crystal  system  method  remark  result
(O2)_i in amorphous In–Ga–Zn–O (In:Ga:Zn = 2:1:3)  E_F = E_CBM, with respect to O2(g)  HSE06  a learned potential made the glass; not checked against measurements, and a related check on crystals missed; without dispersion  standard deviation of the formation energy across sites adjacent to voids in charge state -1 0.35 eV
O2 interstitial in amorphous Ga-Zn oxide with a cation ratio of Ga:Zn = 5:1  E_F = E_CBM, with respect to O2(g)  HISS  a learned potential made the glass; not checked against measurements, and a related check on crystals missed; without dispersion  standard deviation of the formation energy across sites adjacent to voids in charge state 0 0.23 eV; standard deviation of the formation energy across sites adjacent to voids in charge state -1 0.36 eV; standard deviation of the formation energy across sites adjacent to voids in charge state -2 0.34 eV